First-principles data

## CH2CHC(C)O adsorbed on Ru(10-15)
r2SCAN+rVV10//rev-vdW-DF2 results
remark: the same calculation in rev-vdW-DF2 missed its lab check
formation energy referenced to gas-phase CH4, H2O and H2: 3.15 eV

## Mo(CH3)Br3 adsorbed on Mo(110)
RPBE//rev-vdW-DF2 results
remark: the same calculation in rev-vdW-DF2 missed its lab check; some starts fell apart, so it may be short-lived
formation energy referenced to solid Mo and gas-phase HBr, CH4 and H2: -2.97 eV

## Cl on O's site in amorphous InGaZnO4 of low density (4.75 g/cm³), at an O site originally bonded to Ga at 1.88 Å, In at 2.10 Å, In at 2.22 Å, Zn at 2.48 Å, Fermi level at the conduction band minimum, against ½Cl2 and ½O2
DD-PBE0 results
remark: a learned potential made the glass; not checked against measurements; one site in one model; may include the glass's own relaxation
formation energy in charge state +1: 2.49 eV